Calculated properties

crystal, symmetry, case, functional, work function [eV]
TaZn2Ga, P4/mmm, (111) surface, r2SCAN, 4.71